Computed values

1. Au6SbAsS6 (space group R3): RPBE (remark: doubtful: it includes the strain energy of another functional's geometry) energy of mixing ΔE_mix (reference states: Au3AsS3 and Au3SbS3, both in space group R3c) 3.574 meV atom⁻¹
2. GeSi2N4 (space group Pm, #6), substitutional carbon impurity at the nitrogen site (CN) (site 2 of 8), 1 in every 16 substituted: optB88-vdW total spin moment per cell 1 μB, largest local magnetic moment (spin contribution) 0.365 μB
3. Sr2MgH6 (space group P-3m1), neutral Li interstitial, 27-atom cell: PBE+D3(BJ) (remark: doubtful) total spin moment per cell 0.404 μB, largest local magnetic moment (spin contribution) 0.014 μB
4. ordered W0.5Mo0.5Se2 (space group Pm, #6), nanosheet, layer number N = 1: PBE+D3(BJ) ionization potential 5.2 eV
5. GaSe (space group P-6m2, #187), nanosheet, layer number N = 1: PBE+D3(BJ) formation energy -0.5 eV atom⁻¹
6. CaO, (001) film, about 14 Å thick, with Sr for the outermost Ca: HSE calculated direct gap E_g,dir 2.821 eV
7. WTaS3Te (space group P3m1, #156): PBE+D3(BJ) average DOS within approximately ±0.4 eV of the Fermi level 0.393 states/eV per atom, G_VRH 36.62 GPa, Hill Young's modulus E_H 91.44 GPa, elastic constant C11 200.1 GPa, elastic constant C12 46.21 GPa, elastic constant C13 11.29 GPa
8. W4SeTe7 (space group P3m1), Fe substituting for W (site 2 of 4), 1 in 12: optB88-vdW total spin moment per cell 2 μB, largest local magnetic moment (spin contribution) 1.657 μB
9. BiSb3SeTe5 (space group P1): PET-OMAD-S+D3(BJ) (machine-learned potential) volume 29 Å^3/atom
10. ZnGaInO4 (space group R3m, #160): r²SCAN volume 12 Å^3/atom
11. Rb2SnI6 (space group Fm-3m): BLYP formation energy -0.9 eV atom⁻¹
12. Hf2ZrIn3C6 (space group P2/m): MS2 (remark: doubtful: it includes the strain energy of another functional's geometry) energy of mixing ΔE_mix (reference states: ZrInC2 and HfInC2, both in space group P2/m) -2.096 meV atom⁻¹
13. Cs2SeBr6 (space group Fm-3m): GGA-PBEsol calculated VBM–CBM gap 1.7 eV
14. Al2ScB5N8 (space group Cm, #8): PET-OMat-S (machine-learned potential) Θ_D (elastic) 960.8 K
15. Al3AsSb2 (space group Cm, #8), neutral aluminum on the arsenic site (AlAs), 30 atoms/cell: GGA-PBEsol average outward displacement of the defect's nearest neighbors 0.064 Å, displacement d_max of the most displaced host atom 0.125 Å
16. NbMoC2 (space group Pmm2), neutral Mo vacancy, 32-atom cell, from the pure elements: PET-OMAD-S (machine-learned potential) formation enthalpy 6.0 eV
17. CrB-type CaSi(001), 7.7 Å thin film: PBE+rVV10L average DOS within approximately ±0.2 eV of the Fermi level 0.474 states/eV per atom
18. ordered In0.5Ga0.5Bi(001) (space group P-4m2, #115), 19.1 Å thin film: PBE+D3(BJ) workfunction 4.3 eV
19. CsCl-type AuY: GGA-PBE average DOS within approximately ±0.4 eV of the Fermi level 0.682 states/eV per atom, Drude ħω_p (rms average over x, y and z) 5.215 eV, mean ρ_0 × λ over crystal directions 12.50 10⁻¹⁶ Ω m²
20. 8H-SiC (space group P63mc, #186), substitutional boron impurity at the carbon site (BC) (site 3 of 4), 12.5% B-doped: revPBE calculated HOMO-LUMO energy gap ΔE_HL 0.000 eV
21. YSc4N5 (space group I4/mmm): PET-OMAD-S (machine-learned potential) lowest zone-center optical phonon frequency (negative if imaginary) 135.2 cm-1
22. NiTaSi (space group F-43m, #216): PET-OMat-S (machine-learned potential) lowest zone-center optical phonon frequency (negative if imaginary) 229.4 cm-1
23. PbMgS2(010) (space group Pmmn, #59), 11.4 Å thin film: GGA-PBE (remark: doubtful: it includes the strain energy of another functional's geometry) surface formation energy 0.2 J/m2
24. PtSn2SSe5 (space group Cm, #8): rev-vdW-DF2 volume 25 Å^3/atom
25. Au3Na3Sb2 (space group R-3m, #166): PET-MAD-S 1.6 (machine-learned potential) volume 25 Å^3/atom
26. Mo2WTa3 (space group Amm2, #38), neutral tungsten on the tantalum site (WTa) (next to 4 Mo, 6 Ta and 4 W), 24-atom cell, μ_i = μ_i(pure element): r²SCAN formation enthalpy 0.0 eV
27. Sn3TaSe8, substitutional indium impurity at the tin site (InSn) (site 1 of 2) in a sheet, 1 in every 6 substituted: MACE-MPA-0 (machine-learned potential) energy of substitution -0.1 eV
28. In6C3TeS2 (space group Cm, #8): MACE-MPA-0 (machine-learned potential) G_VRH 16.59 GPa, Hill Young's modulus E_H 41.54 GPa, frequency of the highest optical mode at Γ in the computed cell 444.4 cm-1, energy of mixing ΔE_mix (reference states: In2CTe and In2CS, both in space group R3m) 3.579 meV atom⁻¹
29. CdPb5S5Te (space group P1, #1), neutral vacancy on the lead sublattice (VPb) (site 3 of 5), 24-atom cell, μ_i = μ_i(pure element): MACE-MPA-0 (machine-learned potential) formation enthalpy 2.0 eV
30. L10 CuNi(110), 7.0 Å thin film: GGA-PBEsol surface formation energy 2.3 J/m2
31. SnTiS4 (space group P2/m, #10), nanosheet, 2 monolayers: vdW-DF-cx cleavage energy E_cl 0.4 J/m2
32. ordered Hf0.2Zr0.8O2(100) (space group I4/m, #87), 8.0 Å thin film: GGA-PBEsol ionization potential 4.1 eV